Calculated properties

HSE06@PBE predicts that the (11-20) MgZn3S2Se2 surface (No. 156) (film 3.9 angstroms in thickness) has an IP of 7.02 eV.
DFT-PBE predicts that a neutral Hf vacancy (next to 4 S and 2 Se) in a sheet of HfSSe (36-atom cell, from the pure elements) has a formation enthalpy of 8.18 eV.
DFT-PBEsol gives a Sr substitutional on Y (Sr_Y) (site 2 of 2) in Y2Sc3GaN6 (No. 156) (1 out of 8) an energy of substitution of 3.95 eV.
DFT-PBEsol predicts that W substituting for Re in ThReB4 (Cmmm) (1 in 4) has an energy of substitution of 0.17 eV.